Simulation summary

the aqueous equilibrium [Sn(H2O)6]⁴⁺ + F⁻ ⇌ [SnF(H2O)5]³⁺ + H2O was studied in PBE0-D3(BJ)/SMD//B3LYP-D4 with no outer waters (remark: the same calculation in ωB97M-V/SMD missed its lab check; the method's mean absolute error on like measurements is 8.8 log units), where its log10 of the binding constant at 25 °C equals 32.6.
Within r²SCAN-D4/SMD//B3LYP-D4 with no outer waters, [Fe(H₂O)₆]³⁺(aq) + C₇H₃NO₄²⁻(aq) ⇌ [Fe(C₇H₃NO₄)(H₂O)₃]⁺(aq) + 3 H₂O (ligand, in any protonation state: dipicolinate) (remark: the same calculation in ωB97M-V/SMD missed its lab check; the method's mean absolute error on like measurements is 8.8 log units) is found to have a log10 of the binding constant at 25 °C of 35.3.